{"compound": "clean W(110)", "system": "ordered monolayer of the amine C6H7N (R-NH2 → RNH2*, R = phenyl), 4.04 molecules per square nanometre, with 2 in the computational cell", "method": "rev-vdW-DF2", "average number of molecule–surface bonds [per molecule]": 3, "mean molecule–substrate nitrogen–tungsten bond distance [Å]": 2.34, "mean molecule–substrate carbon–tungsten bond distance [Å]": 2.36}